At the SevenNet-l3i5 (machine-learned potential) level, Cs2YAgF6 (Fm-3m) shows a formation energy per atom of -3.02 eV atom⁻¹.

At the optB88-vdW level, a (1 1 0) slab of ordered Sc0.6Al0.4N (I4/mmm, #139) (film 8.7 angstroms in thickness) (remark: doubtful: it includes the strain energy of another functional's geometry) shows a specific surface energy of 1.33 J/m2.

At the PBEsol level, In_Sn (6-fold site) in Sn2AuPd2 (P3m1, #156) (1 out of 12) shows a substitutional energy of -0.03 eV.

According to SCAN, neutral Al_As in ordered Ga0.5Al0.5As0.5Sb0.5 (R3m, #160) (supercell size: 28 atoms) (remark: doubtful: the moment doesn't fit the electron count, so bands are partly filled on this k-mesh) has a M_tot per cell of 0.870 Bohr magnetons and a maximum local spin moment of 0.109 Bohr magnetons.

According to LDA, B2PN (P-4m2) has a volume per atom of 8.4 Å³/atom.

According to GFN1-xTB (tight binding), titanium dioxide (TiO2) (Pnma, #62) (remark: doubtful: it relaxed to a cell whose proportions differ from the given one's by over 8%) has a calculated largest eigenvalue gap in the neighborhood of the Fermi level of 2.125 eV and a calculated highest occupied to lowest unoccupied eigenvalue gap of 2.125 eV. As measured, TiO2 (phase not stated) has a band gap of 3.0 eV (298 K).

At the CHGNet 0.3.0 (machine-learned potential) level, a (0 1 0) slab of niobium(V) oxide (Nb2O5) (Pmmn, #59) (film 19.3 angstroms in thickness) shows a specific surface energy of 0.44 J/m2.

According to AM05, a (0 0 1) slab of PtCo (Pmma, #51) (film 9.1 angstroms in thickness) (remark: doubtful: it includes the strain energy of another functional's geometry) has a specific surface energy of 2.32 J/m2.